{"compound": "ZrAg2Cd", "space_group": "Fm-3m", "method": "GGA-PBEsol", "density of states within about 0.2 eV of the Fermi level [states/eV per atom]": 0.377, "mean Fermi velocity [10⁵ m/s]": 5.533, "shear modulus (Hill average) [GPa]": 36.79, "Young's modulus (Hill average) [GPa]": 100.1, "elastic constant C11 [GPa]": 135.2, "elastic constant C12 [GPa]": 111.5}
{"compound": "Pt2Si", "space_group": "P-62m", "method": "LDA", "density of states within about 0.2 eV of the Fermi level [states/eV per atom]": 0.219}
{"compound": "TaWN2", "space_group": "Imm2", "method": "r²SCAN", "density of states within about 0.2 eV of the Fermi level [states/eV per atom]": 0.337, "mean Fermi velocity [10⁵ m/s]": 5.536}
{"compound": "MgPdBi", "space_group": "F-43m", "system": "same cell size and shape as MgNiBi", "method": "GGA-PBEsol", "density of states within about 0.2 eV of the Fermi level [states/eV per atom]": 0.358, "mean Fermi velocity [10⁵ m/s]": 9.010}
{"compound": "Ge2SiC", "space_group": "P-4m2", "system": "-3% uniaxial deformation along [001]", "method": "GGA-PBE", "density of states within about 0.2 eV of the Fermi level [states/eV per atom]": 0.050}
{"compound": "rock-salt hafnium nitride", "space_group": "Fm-3m", "system": "-1.2% (110) biaxial strain", "method": "GGA-PBE", "density of states within about 0.2 eV of the Fermi level [states/eV per atom]": 0.296, "mean Fermi velocity [10⁵ m/s]": 10.99, "energy relative to the unstrained cell [meV/atom]": 5.438, "mean in-plane stress, positive in tension [GPa]": -6.453}
{"compound": "fluorite-type AuGa2", "system": "pressurized to 2.5 GPa", "method": "WC", "density of states within about 0.2 eV of the Fermi level [states/eV per atom]": 0.299, "mean Fermi velocity [10⁵ m/s]": 11.30}
{"compound": "LiCu2Si", "space_group": "Fm-3m", "method": "LDA", "density of states within about 0.2 eV of the Fermi level [states/eV per atom]": 0.215, "mean Fermi velocity [10⁵ m/s]": 10.93}